Calculated properties

Formula & Symmetry & System & Functional & Remark & Energy of the true interstitial above the lowest form, where it takes a host atom's site [eV] \\
\hline
RuSi & Pm-3m, No. 221 & interstitial vanadium diffusion & RPBE on r2SCAN geometries & not checked against measurements & 0.16 \\